DFT results

Crystal  Symmetry  Case  Method  Remark  Result
NiAl  Pm-3m  Rh migration by the vacancy mechanism, on Ni's site, paired with a vacancy of Ni  DFT-r2SCAN  -  Q_Bader(Rh), lowest-energy state -2.83 e; magnetic moment of Rh in the lowest-energy state 0.0 Bohr magnetons; relaxation volume in the lowest-energy state 0.7 Å3; shortest Rh-Al distance in the lowest-energy state 2.52 angstrom; shortest Rh-Ni distance in the lowest-energy state 2.85 angstrom
pristine Rh(111)  -  surface Rh atom (bonded to 9 Rh, and to O of the adsorbate; 0.1 Å above the adsorbate-free surface's top heavy atom; one of 2 alike) beside the adsorbed product of the step MoO2Cl2 → MoO2Cl* + Cl*, surface concentration Γ = 1.01 nm⁻²  r2SCAN on r2SCAN+rVV10 geometries  the product may have lower forms  atoms-in-molecules (AIM) charge on Rh in the ground state 0.11 e; atoms-in-molecules (AIM) charge on Rh with the core vacancy present and its charge counted -0.02 e
single Rh atom on free-standing graphene with an N-doped divacancy (4 rim C atoms replaced by N)  -  as adsorbed  r2SCAN+rVV10  -  Bader charge of Rh 0.78 e; distance of closest approach between Rh and N atoms 1.94 angstrom
Ru  P6_3/mmc, hexagonal  Rh solute atom at an Ru lattice site near the I2 SF on (0001)  DFT-r2SCAN  -  Q_Bader(Rh), site nearest the fault plane -0.23 e; nearest-neighbour distance of Rh at the site closest to the fault plane 2.655 angstrom; QTAIM charge of Rh at a site remote from the fault -0.22 e; nearest-neighbor distance of Rh far from the fault 2.651 angstrom; relaxation volume far from the fault 0.2 Å3
interstitial Rh in amorphous Ta2N  -  relaxed from the largest voids, site-averaged  DFT-r2SCAN  a learned potential made the glass  Bader charge of Rh at the transition state of the easiest hop -1.21 e; atomic volume of Rh from Bader analysis, saddle point of the easiest hop 20.3 Å3; magnetic moment of Rh at the easiest hop's saddle 0.0 Bohr magnetons; closest-atom distance from Rh at the transition state of the lowest-barrier diffusion hop 2.39 angstrom
interstitial Rh in amorphous Ta4N  -  relaxed from the largest voids, site-averaged  DFT-r2SCAN  a learned potential made the glass  Rh Bader charge at the local minimum -1.56 e; V_Bader(Rh) at the energy minimum 19.6 Å3; atomic magnetic moment of Rh at a local energy minimum 0.0 Bohr magnetons; nearest-neighbour distance from Rh at its equilibrium position 2.47 angstrom
interstitial Rh in amorphous Si3N4  -  charge state q = +2, lowest-energy site per supercell, averaged over supercells  DFT-r2SCAN  a learned potential made the glass; the guest binds to a flaw of the glass in some cells  Bader charge of Rh 0.57 e; total magnetic moment 1 Bohr magnetons
Au  Fm-3m, cubic  rhodium on the gold sublattice at the γus configuration for (111) slip by 1/6[11-2]  DFT-r2SCAN  -  Q_Bader(Rh), site nearest the fault plane 0.14 e; nearest-neighbour distance of Rh at the site closest to the fault plane 2.816 angstrom; QTAIM charge of Rh at a site remote from the fault 0.14 e; nearest-neighbor distance of Rh far from the fault 2.876 angstrom; relaxation volume far from the fault -4.1 Å3
interstitial Rh in amorphous Ru50Ti50  -  relaxed from the largest voids, site-averaged  DFT-r2SCAN  a learned potential made the glass  Rh Bader charge at the local minimum -1.15 e; V_Bader(Rh) at the energy minimum 18.8 Å3; atomic magnetic moment of Rh at a local energy minimum 0.0 Bohr magnetons; nearest-neighbour distance from Rh at its equilibrium position 2.40 angstrom
Rh substituted at the Ta position in non-crystalline Ru37Ta37N26  -  average over sites  DFT-r2SCAN  a learned potential made the glass  Bader charge of Rh -0.20 e; Bader volume of Rh 16.8 Å3; magnetic moment on Rh 0.0 Bohr magnetons; d_min(Rh–X), X = any neighbouring atom 2.19 angstrom
interstitial Rh in amorphous W50Si20N30  -  relaxed from the largest voids, site-averaged  DFT-r2SCAN  a learned potential made the glass  Bader charge of Rh at the transition state of the easiest hop -0.79 e; atomic volume of Rh from Bader analysis, saddle point of the easiest hop 17.3 Å3; magnetic moment of Rh at the easiest hop's saddle 0.0 Bohr magnetons; closest-atom distance from Rh at the transition state of the lowest-barrier diffusion hop 2.17 angstrom
Al  Fm-3m  cleavage through a sheet of Rh on Al sites in the (111) plane, 3.63 Rh per nm² or 1 per 4 primitive cells of the plane, neutral cell, cut between atomic planes 2.30 Å apart, with Rh in the crystal before cleaving  DFT-r2SCAN  -  Bader charge on Rh -2.46 e; shortest rhodium-aluminum distance 2.731 angstrom; elongation along the sheet normal -0.15 angstrom
Rh substituted at the Ta position in non-crystalline Ta36Si14N50  -  average over sites  DFT-r2SCAN  a learned potential made the glass  Bader charge of Rh 0.42 e; Bader volume of Rh 13.5 Å3; magnetic moment on Rh 0.0 Bohr magnetons; d_min(Rh–X), X = any neighbouring atom 2.09 angstrom
interstitial Rh in amorphous W2C  -  relaxed from the largest voids, site-averaged  DFT-r2SCAN  a learned potential made the glass  Bader charge of Rh at the transition state of the easiest hop -0.40 e; atomic volume of Rh from Bader analysis, saddle point of the easiest hop 15.4 Å3; magnetic moment of Rh at the easiest hop's saddle 0.0 Bohr magnetons; closest-atom distance from Rh at the transition state of the lowest-barrier diffusion hop 2.09 angstrom
Rh substituted at the Ta position in non-crystalline TaB2  -  average over sites  DFT-r2SCAN  a learned potential made the glass  Bader charge of Rh -0.32 e; Bader volume of Rh 14.9 Å3; magnetic moment on Rh 0.0 Bohr magnetons; d_min(Rh–X), X = any neighbouring atom 2.10 angstrom
interstitial Rh in amorphous Al2O3  -  charge state q = 0, lowest-energy site per supercell, averaged over supercells  DFT-r2SCAN  a learned potential made the glass  Bader charge of Rh -0.12 e; total magnetic moment 1 Bohr magnetons
an extra Rh atom in amorphous Ta50Si20N30  -  relaxed from the largest voids, mean over sites  DFT-r2SCAN  a learned potential made the glass  Rh Bader charge at the local minimum -1.21 e; V_Bader(Rh) at the energy minimum 19.1 Å3; atomic magnetic moment of Rh at a local energy minimum 0.0 Bohr magnetons; nearest-neighbour distance from Rh at its equilibrium position 2.30 angstrom
Ir  Fm-3m, cubic  Rh replacing Ir at the coherent twin interface with (111) twin plane  DFT-r2SCAN  -  Q_Bader(Rh), site nearest the fault plane 0.11 e; nearest-neighbour distance of Rh at the site closest to the fault plane 2.72 angstrom; QTAIM charge of Rh at a site remote from the fault 0.14 e; nearest-neighbor distance of Rh far from the fault 2.72 angstrom; relaxation volume far from the fault -0.5 Å3
interstitial Rh in amorphous Ru72B28  -  relaxed from the largest voids, site-averaged  DFT-r2SCAN  a learned potential made the glass  Bader charge of Rh at the transition state of the easiest hop -0.25 e; atomic volume of Rh from Bader analysis, saddle point of the easiest hop 14.0 Å3; magnetic moment of Rh at the easiest hop's saddle 0.0 Bohr magnetons; closest-atom distance from Rh at the transition state of the lowest-barrier diffusion hop 2.07 angstrom
an extra Rh atom in amorphous Zr41Si11N48  -  relaxed from the largest voids, mean over sites  DFT-r2SCAN  a learned potential made the glass  Bader charge of Rh at the transition state of the easiest hop -0.76 e; atomic volume of Rh from Bader analysis, saddle point of the easiest hop 22.4 Å3; magnetic moment of Rh at the easiest hop's saddle 0.0 Bohr magnetons; closest-atom distance from Rh at the transition state of the lowest-barrier diffusion hop 2.20 angstrom
single Rh atom on freestanding monolayer 1H-WS2 with one W and three adjacent S atoms removed from the upper face  -  at its adsorption site for approach from above  r2SCAN+rVV10  -  Bader charge of Rh 0.01 e; Hirshfeld spin population of Rh, N↑ − N↓ 0.10 Bohr magnetons; total magnetic moment 1 Bohr magnetons; distance of closest approach between Rh and S atoms 2.28 angstrom; distance of closest approach between Rh and W atoms 2.85 angstrom
Rh substituted at the Ru position in non-crystalline Ru50Zr50  -  average over sites  DFT-r2SCAN  a learned potential made the glass  Bader charge of Rh -1.51 e; Bader volume of Rh 21.8 Å3; magnetic moment on Rh 0.0 Bohr magnetons; d_min(Rh–X), X = any neighbouring atom 2.64 angstrom
Cu  Fm-3m, cubic  Rh_Cu at the (111) extrinsic stacking fault  DFT-r2SCAN  -  Q_Bader(Rh), site nearest the fault plane -0.42 e; nearest-neighbour distance of Rh at the site closest to the fault plane 2.555 angstrom; QTAIM charge of Rh at a site remote from the fault -0.42 e; nearest-neighbor distance of Rh far from the fault 2.556 angstrom; relaxation volume far from the fault 3.0 Å3
an extra Rh atom in amorphous Ta39Al14N47  -  relaxed from the largest voids, mean over sites  DFT-r2SCAN  a learned potential made the glass  Bader charge of Rh at the transition state of the easiest hop -0.99 e; atomic volume of Rh from Bader analysis, saddle point of the easiest hop 20.3 Å3; magnetic moment of Rh at the easiest hop's saddle 0.0 Bohr magnetons; closest-atom distance from Rh at the transition state of the lowest-barrier diffusion hop 2.27 angstrom
Rh single atom on a free-standing 1H-TaS2 monolayer with a single O-for-S substitution in the top S layer  -  at its adsorption site for approach from above  rev-vdW-DF2  -  Bader charge of Rh 0.08 e; Hirshfeld spin population of Rh, N↑ − N↓ 0.00 Bohr magnetons; total magnetic moment 0 Bohr magnetons; distance of closest approach between Rh and O atoms 2.11 angstrom; distance of closest approach between Rh and S atoms 2.25 angstrom; distance of closest approach between Rh and Ta atoms 2.69 angstrom
interstitial Rh in amorphous Cu50Zr50  -  relaxed from the largest voids, site-averaged  DFT-r2SCAN  a learned potential made the glass  Bader charge of Rh at the transition state of the easiest hop -1.57 e; atomic volume of Rh from Bader analysis, saddle point of the easiest hop 22.2 Å3; magnetic moment of Rh at the easiest hop's saddle 0.0 Bohr magnetons; closest-atom distance from Rh at the transition state of the lowest-barrier diffusion hop 2.47 angstrom
excess Rh atom dissolved in fluorosilicate glass (SiOF) at 7% F  -  q = 0 e, averaged over the simulation cells  DFT-r2SCAN  the glass is a bond-switching model  Q_Bader(Rh) at the initial minimum of the migration path 0.03 e; M_tot (initial state of migration) 1 Bohr magnetons; d_min(Rh–X), X = any atom, migration initial state 1.99 angstrom; strain energy of the glass in the initial state of migration 4.11 eV
single Rh atom on freestanding 1T-PtSe2 monolayer with one Se vacancy in the top Se layer  -  adatom binding site reached from the lower side  r2SCAN+rVV10  -  Bader charge of Rh 0.24 e; Hirshfeld spin population of Rh, N↑ − N↓ 0.81 Bohr magnetons; total magnetic moment 1 Bohr magnetons; distance of closest approach between Rh and Se atoms 2.32 angstrom; distance of closest approach between Rh and Pt atoms 2.69 angstrom